Simulation summary

wurtzite AlN, B_Al–Zr_Al, charge -1, spin 1, about Cs symmetry, nucleus: Al with 4 N at 1.83 to 1.92 Å, 3.45 Å from the atom with the most spin, mean of 2 alike / DD-PBE0 on HSE06 geometries (remark: sensitive to the k-mesh; the isotropic part lacks core polarization) / isotropic ²⁷Al hyperfine coupling a: 10.8 MHz / axial ²⁷Al hyperfine coupling b (A∥ = a + 2b): 0.63 MHz
cleavage of the Ti-O bond in TiF3-OSi(OH)3 (a model cluster for Ti silicate) by aqueous H3PO4, 3 further explicit waters, etchant at 1 mol/L, a path on which the metal first binds the new group / ωB97M-V/SMD//B3LYP-D4 (remark: this method missed its lab check; includes the metal's uptake of water; the metal may hold too few waters; forms with a further bridge, which can be much lower, were left out) / Gibbs energy of the reactant complex relative to the separated reactants (25 °C): -39.2 kJ/mol / Gibbs energy of the first transition state relative to the separated reactants (Ti-O forms, 25 °C): -9.8 kJ/mol / Gibbs energy of the first intermediate relative to the separated reactants (with the bond whole and a new group other than water on the metal, 25 °C): -53.0 kJ/mol / Gibbs energy of the second transition state relative to the separated reactants (H transfer, 25 °C): -30.4 kJ/mol / Gibbs energy of the second intermediate relative to the separated reactants (with the bond whole and a new group other than water on the metal, 25 °C): -35.4 kJ/mol / Gibbs energy of the third transition state relative to the separated reactants (Ti-O breaks, 25 °C): 0.6 kJ/mol
amorphous oxide with a metal composition of In:Ga:Zn = 5:1:6, O atom (bonded to 1 In, 1 Ga and 2 Zn; 3.54 Å from the defect) at interstitial H (charge +1; as a hydroxyl; nearest metals Zn at 2.4 Å, Ga at 2.6 Å, Zn at 2.6 Å, Zn at 2.7 Å and In at 2.8 Å) / LAK on r²SCAN geometries (remark: such values missed their lab check; a learned potential made the glass) / quadrupole coupling C_Q of ¹⁷O: 2.80 MHz
SiCl3N(CH3)2 adsorbed on Si-terminated HfSi(210) (axes b < c < a) / detailed balance with unit sticking on r²SCAN+rVV10//rev-vdW-DF2 (remark: the same calculation in rev-vdW-DF2 missed its lab check on binding energies) / log10 of the desorption rate constant in s⁻¹ (200 °C): 8.7 / log10 of the desorption rate constant in s⁻¹ (300 °C): 10.3 / log10 of the desorption rate constant in s⁻¹ (400 °C): 11.5
amorphous InGaO_x (In/Ga = 1/2), In atom (bonded to 5 O; to 6 O without the defect; 2.72 Å from the defect) at an O vacancy holding one H (charge +1; as H on metal; the missing O was bonded to 1 In and 3 Ga; nearest metals Ga at 1.9 Å, Ga at 1.9 Å, Ga at 2.4 Å, In at 2.7 Å and Ga at 3.2 Å) / r2SCAN (remark: such values missed their lab check, which had only other elements; a learned potential made the glass) / quadrupole coupling C_Q of ¹¹⁵In: 228 MHz / field-gradient asymmetry η: 0.53
amorphous InZnO_x (In/Zn = 1/3), hydroxyl's O at interstitial H (charge -1; with two electrons trapped on metals) / r²SCAN ΔSCF (remark: a learned potential made the glass; most sites may ionize in a larger cell; most sites include a lasting rearrangement of the glass; most sites are probably less stable than at charge +1) / scatter (1σ) of the core-level O 1s binding-energy shift (over 29 sites): 0.43 eV
dissociation of adsorbed SiH2I2 into adsorbed SiHI2 and adsorbed H on the Si-terminated (011) surface of IrSi (b < a < c setting) precovered with 8.9 Cl per nm², 1.57 nm² cell / harmonic transition-state theory on RPBE//rev-vdW-DF2 (remark: it may split as it lands; only an estimate, as no saddle converged; the reactant is unbound in this method, so this means little) / log10 of the forward rate constant in s⁻¹ (200 °C): -12.7 / log10 of the forward rate constant in s⁻¹ (300 °C): -8.5 / log10 of the forward rate constant in s⁻¹ (400 °C): -5.5
single Sn atom adsorbed at an A-type, square-microfaceted step of Ag(111) / transition-state theory on RPBE with r²SCAN+rVV10's prefactor (remark: the same calculation in r2SCAN+rVV10 missed its lab check on barriers) / rate per path of descending the step by a hop (25 °C): 69000 s⁻¹ / rate per path of descending the step by a hop (100 °C): 2e+06 s⁻¹ / rate per path of descending the step by a hop (250 °C): 9.1e+07 s⁻¹ / rate per path of descending the step by a hop (400 °C): 7.6e+08 s⁻¹
amorphous In-Ga-Zn oxide (In:Ga:Zn = 3:2:1), O atom (neighbours Ga at 1.89 Å (which has 4 O), Zn at 2.05 Å (5 O), Ga at 2.08 Å (5 O), In at 2.14 Å (5 O)), defect-free, quenched sample 5, 1 eV broadening, energy scale calibrated to ZnO's measured peak / r²SCAN with half a core hole (remark: such values missed their lab check; a learned potential made the glass) / onset of the O K-edge absorption (where the cross-section reaches 0.25 Mb): 532.67 eV / centroid of the O K-edge absorption (over 528 to 548 eV): 538.91 eV / peak energy of the O K-edge absorption (1st of 2 peaks): 535.4 eV / peak energy of the O K-edge absorption (2nd of 2 peaks): 538.0 eV
baddeleyite (ZrO2), N_O–Si_Zr, in its lowest form at each charge / r2SCAN (remark: not checked against measurements) / relaxation volume (charge +3, Fermi level at the valence band top): -3.6 Å³ / relaxation volume (charge +3, Fermi level at the conduction band bottom): -3.3 Å³ / slope of the formation energy with tensile biaxial strain in the (001) plane (charge +3, Fermi level at the valence band top): -16 meV/% / slope of the formation energy with tensile strain under uniaxial stress along [100] (charge +3, Fermi level at the valence band top): 10 meV/%
one H2 molecule on defect-free suspended single-layer 1H-MoTe2 / HSE06-D3(BJ) on r²SCAN+rVV10 geometries (remark: r2SCAN+rVV10 missed its lab check on the few such cases measured) / adsorption energy (in its physisorption well, negative if bound): -0.049 eV
OH-terminated α-Al2O3(0001) with 15.3 bridging OH nm⁻², band of the bend of OH bonded to two Al (the higher in wavenumber of 2 such; 2 modes per cell) at the reacting site after the step O-H* + HfBr4 → O-HfBr3* + HBr, 1.4 nm² cell / PBEsol (remark: such values missed their lab check in r2SCAN+rVV10; the product may have lower forms) / harmonic wavenumber (intensity-weighted mean): 922 cm-1
gaseous Hf(SiCl3)(NMe2)3, name: tris(dimethylamido)(trichlorosilyl)hafnium / binary-encounter-Bethe (BEB) theory on G0W0 levels//ωB97X-D3(BJ) (remark: not checked against measurements) / electron-impact ionization rate coefficient (Maxwellian electrons, kT = 2 eV): 1.5e-15 m³/s / electron-impact ionization rate coefficient (Maxwellian electrons, kT = 3 eV): 1.1e-14 m³/s / electron-impact ionization rate coefficient (Maxwellian electrons, kT = 5 eV): 6.6e-14 m³/s / electron-impact ionization rate coefficient (Maxwellian electrons, kT = 10 eV): 3.2e-13 m³/s
Si-I, Zn_Si–Si_i, net spin 0 μB at charge +2 and 1 μB at charge +1 / HSE06 (remark: it has rearranged away from the named sites; such barriers missed their lab check, and real ones can be far lower) / classical capture barrier from the configuration-coordinate curves (hole capture at charge +1): 1.85 eV / Marcus capture barrier (hole capture at charge +1): 2.19 eV
α-quartz SiO2, F_O–Ge_Si, in its lowest form at each charge / DD-r²SCAN (remark: not checked against measurements) / lowest principal value of the elastic dipole (positive if it expands the crystal) (charge +1, Fermi level at the valence band top): -1.8 eV / middle principal value of the elastic dipole (positive if it expands the crystal) (charge +1, Fermi level at the valence band top): -0.3 eV / highest principal value of the elastic dipole (positive if it expands the crystal) (charge +1, Fermi level at the valence band top): 1.2 eV
Mo in place of one Si atom in the top plane of the Si/Ti-terminated Ti5Si3(0001) surface / r²SCAN+rVV10 on rescaled rev-vdW-DF2 geometries (remark: the same calculation in rev-vdW-DF2 missed its lab check on pure metals; the slab may have a lower magnetic state) / substitution energy (Mo taken from solid Mo, Si returned to solid Si): 2.70 eV / segregation energy (from the like site 5.1 Å deep, negative if this site is favored): -0.43 eV
HfSiO4 [I41/amd], Al on Si's site next to Y on Hf's site, charge -1, spin 1/2, about Cs symmetry, nucleus: O with 1 Al at 1.79 Å, 1 Hf at 2.26 Å and 1 Y at 2.28 Å, with the most spin / r²SCAN on HSE06 geometries (remark: in a test radical the isotropic part was over 25% off the all-electron value) / isotropic ¹⁷O hyperfine coupling a: -84.5 MHz / axial ¹⁷O hyperfine coupling b (A∥ = a + 2b): -111 MHz
ordered Mg0.25Zn0.75Se [P-43m], point defect As_i, an ordered alloy / DD-RSH-CAM (remark: a lower state may be missing; the guest may have taken a host atom's site; a further charge may be stable; this method missed its lab check) / highest stable charge: 3 e
BaTiO3 [P4mm], tetragonal perovskite structure, in tension along [101], other stresses relaxed / r2SCAN (remark: in r2SCAN the structure is unstable, or nearly so, even before it's strained) / true tensile stress (at 1% tensile strain): 0.70 GPa / true tensile stress (at 1.38% tensile strain): 1.30 GPa / true tensile stress (at 1.75% tensile strain): 1.79 GPa / true tensile stress (at 2.5% tensile strain): 2.75 GPa / true tensile stress (at 5% tensile strain): 5.33 GPa / true tensile stress (at 7.5% tensile strain): 6.98 GPa
conversion of adsorbed Co(acac)3 and adsorbed atomic oxygen into adsorbed Co(CH3C(O)CHC(CH2)O)(acac)2 and adsorbed OH on Co(0001), acac: acetylacetonate / harmonic transition-state theory on RPBE//rev-vdW-DF2 (remark: the barrier may be far too high, as the path may not begin at the reactant's lowest pose; only an estimate, as no saddle converged) / log10 of the forward rate constant in s⁻¹ (200 °C, per site at unit coverages): 3.1 / log10 of the forward rate constant in s⁻¹ (300 °C, per site at unit coverages): 4.8 / log10 of the forward rate constant in s⁻¹ (400 °C, per site at unit coverages): 6.0 / log10 of the backward rate constant in s⁻¹ (300 °C, per site at unit coverages): 5.7
clean (111) surface of platinum, surface Pt atom (bonded to 9 Pt, and to C of the adsorbate; 0.1 Å above the adsorbate-free surface's top heavy atom) beside intact adsorbed hexafluoroacetylacetone (enol), coverage 0.94 per nm² / RPBE ΔSCF on r²SCAN+rVV10 geometries (remark: its lab check passed, but had no case like this) / core-level Pt 4f7/2 binding energy (from the Fermi level, calibrated to one measured line): 71.36 eV / core-level Pt 4f7/2 binding-energy shift (relative to the substrate's own line): 0.30 eV
zinc-blende GaP, point defect Cu_Ga, charge 0, spin 1, about C3v symmetry, nucleus: Ga with 4 P at 2.34 to 2.37 Å, 3.8 Å from the atom with the most spin, mean of 3 alike / r²SCAN on HSE06 geometries (remark: sensitive to the k-mesh) / net spin on the atom (in its Voronoi cell): 0.011 electrons
β-Si3N4, point defect Tc_Si, net spin 2 μB at charge -5 and 1 μB at charge -6 / r2SCAN (remark: an unsure charge correction; such values missed their lab check) / relaxation energy (charge -5, from the geometry of charge -6): 0.74 eV / Huang Rhys factor (charge -5, from the geometry of charge -6): 12 / effective phonon energy (charge -5, along the -5/-6 configuration coordinate): 50 meV / relaxation energy (charge -6, from the geometry of charge -5): 0.76 eV / Huang Rhys factor (charge -6, from the geometry of charge -5): 12 / effective phonon energy (charge -6, along the -5/-6 configuration coordinate): 51 meV
rutile SnO2 [P42/mnm], F on O's site next to Zn on Sn's site, charge 0, spin 1/2, about Cs symmetry, nucleus: Sn with 6 O at 1.99 to 2.16 Å, 2.16 Å from the atom with the most spin / HSE06 (remark: the isotropic part lacks core polarization) / principal ¹¹⁹Sn hyperfine value (smallest in size): 114 MHz / principal ¹¹⁹Sn hyperfine value (middle in size): 119 MHz / principal ¹¹⁹Sn hyperfine value (largest in size): 136 MHz
amorphous InZnO_x (In/Zn = 1/2), O atom (neighbours Zn at 1.99 Å (which has 4 O), In at 2.09 Å (6 O), In at 2.11 Å (5 O), In at 2.43 Å (6 O)), defect-free, quenched sample 7, 1 eV broadening, energy scale calibrated to ZnO's measured peak / LAK with a full core hole on r²SCAN geometries (remark: such values missed their lab check; a learned potential made the glass) / onset of the O K-edge absorption (where the cross-section reaches 0.25 Mb): 531.42 eV / centroid of the O K-edge absorption (over 528 to 548 eV): 538.56 eV / peak energy of the O K-edge absorption (1st of 3 peaks): 534.4 eV / peak energy of the O K-edge absorption (2nd of 3 peaks): 538.0 eV / peak energy of the O K-edge absorption (3rd of 3 peaks): 545.2 eV
N diffusion along the Σ13 (320)[001] symmetric tilt grain boundary in fcc Cu / PBEsol (remark: the same calculation in r2SCAN missed its lab check) / migration barrier of the interstitial N (along [001]): 0.70 eV / migration barrier of the interstitial N (along [2-30]): 1.34 eV
amorphous oxide with a metal composition of In:Ga:Zn = 1:2:1, O atom (bonded to 2 In and 1 Ga at 1.85 to 2.09 Å), defect-free, quenched sample 5 / r2SCAN (remark: such values missed their lab check; a learned potential made the glass) / quadrupole coupling C_Q of ¹⁷O: 4.26 MHz / field-gradient asymmetry η: 0.31
reaction Ni(acac)2* → Ni(acac)* + acac* on Al-terminated NiAl(100), acac: acetylacetonate / harmonic transition-state theory on RPBE//rev-vdW-DF2 / log10 of the forward rate constant in s⁻¹ (200 °C): 9.2 / log10 of the forward rate constant in s⁻¹ (300 °C): 9.8 / log10 of the forward rate constant in s⁻¹ (400 °C): 10.3 / log10 of the backward rate constant in s⁻¹ (300 °C, per site at unit coverages): 2.0 / log10 of the reaction probability per collision from the gas (300 °C): 0.0
Ti2AlC [P63/mmc], N at a vacancy trap on the Ti sublattice, N next to 2 Al and 2 Ti, one Al atom moved from its own site to a site of Ti / r²SCAN+rVV10 on rescaled r²SCAN geometries (remark: not checked against measurements; the lone vacancy reconstructs, with one Al atom moved from its own site to a site of Ti) / binding energy of interstitial N to the vacancy (positive if they attract, without zero-point energy): 0.17 eV / binding energy of interstitial N to the vacancy (positive if they attract, with zero-point energy from r2SCAN): 0.19 eV
reaction Al(acac)(CH3)* → Al(acac)* + CH3* on Al/Cu-terminated η2-CuAl(001) (axes b < c < a), acac: acetylacetonate / RPBE//rev-vdW-DF2 (remark: this method puts whole depositions too far uphill) / reaction energy (each species adsorbed separately): 0.71 eV
wurtzite-type GaN with zinc substituted on 8.33% and hafnium on 8.33% of the cation sites, (0001) film at +2% biaxial strain, one quasi-random Ga40Zn4Hf4N48 cell, uniform polarization reversal through the layered hexagonal structure / r²SCAN+rVV10 / mean travel of the anions relative to the cations: 1.164 Å / effective charge of an anion over its travel: -3.05 e
amorphous oxide with a metal composition of In:Ga:Zn = 4:2:3, O atom (bonded to 2 In and 1 Zn; 3.12 Å from the defect) at an O vacancy (charge 0; the missing O was bonded to 2 In and 2 Zn; nearest metals Zn at 1.8 Å, In at 1.9 Å, Zn at 2.1 Å, In at 2.4 Å and Ga at 3.4 Å) / r2SCAN (remark: not checked against measurements; a learned potential made the glass; with the core hole its sign may differ) / initial-state O 1s binding-energy shift (relative to its element's mean in the defect-free film): -0.03 eV / initial-state O 1s binding-energy shift (relative to the same atom without the defect): 0.11 eV